PBEsol run on AuNiSn4 (I-4m2, #119) finished: volume per atom = 22.0 Å³ per atom
PBEsol run on Cu2ZnSiSe2Te2 (C2, #5) (remark: without LO-TO splitting) finished: highest phonon wavenumber at q = 0 (without LO–TO splitting) = 375 1/cm
r²SCAN run on Y2Co2CIn2 (C2/m), at 5 GPa finished: volume per atom = 17.8 Å³ per atom
LDA run on CO2 (Pbcn, #60), external pressure of 0.5 GPa finished: harmonic mean of the directional hole effective masses = 2.314 m_e